First-principles data

compound, symmetry, theory, result
GaNiTa4, "I422, #97", r2SCAN, "electrons per atom (filled shells, Ga 4p) 2.7; band centre from the Fermi level (filled shells, Ga 4p) -3.28 eV"
BiAu2Ba2As, "P-6m2, #187", r²SCAN+rVV10, "electrons per atom (filled shells, Ba 5p) 6.0; band centre from the Fermi level (filled shells, Ba 5p) -14.09 eV; electrons per atom (filled shells, Au 5d) 9.8; band centre from the Fermi level (filled shells, Au 5d) -4.91 eV; electrons per atom (filled shells, Bi 6s) 1.8; band centre from the Fermi level (filled shells, Bi 6s) -11.24 eV"
NpScTl2S4, "P2/m, #10", r²SCAN+rVV10, "electrons per atom (filled shells, Tl 6s) 1.9; band centre from the valence band top (filled shells, Tl 6s) -5.63 eV; electrons per atom (filled shells, Tl 6p) 0.9; electrons per atom (filled shells, Sc 3d) 1.6; electrons per atom (filled shells, Np 6d) 2.0; electrons per atom (filled shells, Np 5f) 4.2"
Cu2U3O8(CO3)2(OH)2·4H2O, P-1, r²SCAN+U+rVV10, "electrons per atom (filled shells, Cu 3d) 9.2; band centre from the valence band top (filled shells, Cu 3d) -3.13 eV; electrons per atom (filled shells, U 6d) 1.7; band centre from the valence band top (filled shells, U 6d) -3.45 eV; electrons per atom (filled shells, U 5f) 2.5; band centre from the valence band top (filled shells, U 5f) -1.88 eV"
TcAlGe, I4mm, r2SCAN, "electrons per atom (filled shells, Ge 4p) 2.7; band centre from the valence band top (filled shells, Ge 4p) -4.19 eV"
inverse weberite MnFeF5·2H2O, -, r²SCAN+U, "electrons per atom (filled shells, H 1s) 0.3; band centre from the valence band top (filled shells, H 1s) -7.84 eV; electrons per atom (filled shells, F 2p) 5.7; band centre from the valence band top (filled shells, F 2p) -4.38 eV"
Pt12Fe3Mn, "P4/mmm, #123", r2SCAN, "electrons per atom (filled shells, Mn 3d) 5.5; band centre from the Fermi level (filled shells, Mn 3d) -2.93 eV; electrons per atom (filled shells, Fe 3d) 6.3; band centre from the Fermi level (filled shells, Fe 3d) -4.20 eV; electrons per atom (filled shells, Pt 5d) 9.0; band centre from the Fermi level (filled shells, Pt 5d) -3.61 eV"
RuCuBa2O6, "I4/mmm, #139", r²SCAN+U, "electrons per atom (filled shells, Ba 5p) 5.9; band centre from the Fermi level (filled shells, Ba 5p) -10.90 eV; electrons per atom (filled shells, Cu 3d) 9.1; band centre from the Fermi level (filled shells, Cu 3d) -4.23 eV; electrons per atom (filled shells, Ru 4d) 5.5; band centre from the Fermi level (filled shells, Ru 4d) -4.76 eV"
Zn3AgCa, "I4mm, #107", r2SCAN, "electrons per atom (filled shells, Ag 4d) 9.9; band centre from the Fermi level (filled shells, Ag 4d) -5.28 eV; electrons per atom (filled shells, Zn 3d) 10; band centre from the Fermi level (filled shells, Zn 3d) -7.51 eV"
NbGa4O8, "C2/m, #12", r2SCAN, "electrons per atom (filled shells, O 2p) 4.9; band centre from the valence band top (filled shells, O 2p) -5.93 eV"
IrNbTi2, "P42/mmc, #131", r2SCAN, "electrons per atom (filled shells, Ti 3d) 2.9; band centre from the Fermi level (filled shells, Ti 3d) -1.50 eV; electrons per atom (filled shells, Nb 4d) 4.4; band centre from the Fermi level (filled shells, Nb 4d) -2.19 eV; electrons per atom (filled shells, Ir 5d) 7.9; band centre from the Fermi level (filled shells, Ir 5d) -3.24 eV"
In2AgHf, "P4/mmm, #123", r2SCAN, "electrons per atom (filled shells, Hf 5d) 3.2; band centre from the Fermi level (filled shells, Hf 5d) -2.01 eV; electrons per atom (filled shells, Ag 4d) 9.8; band centre from the Fermi level (filled shells, Ag 4d) -5.56 eV; electrons per atom (filled shells, In 5s) 1.1; band centre from the Fermi level (filled shells, In 5s) -6.46 eV"